Computed values

1. cubic CdAg5 in #216: MACE-MPA-0 (machine-learned potential) cell volume per atom 19.9 Å³ per atom